DFT results

Within PET-OMat-S (machine-learned potential), ordered Al₀.₂₅In₀.₇₅P [Cmce, #64] (remark: doubtful: the cell and its end members may not have kept one structure) is found to have an enthalpy of mixing ΔH_mix from the P63/mmc end members AlP and InP of 37.22 meV per atom. Within GFN1-xTB (tight binding), ordered Al₀.₈₇₅In₀.₁₂₅P [P3̄m1, #164] (remark: doubtful: it includes the strain energy of another functional's geometry) is found to have an enthalpy of mixing ΔH_mix from the P63/mmc end members AlP and InP of -82.39 meV per atom.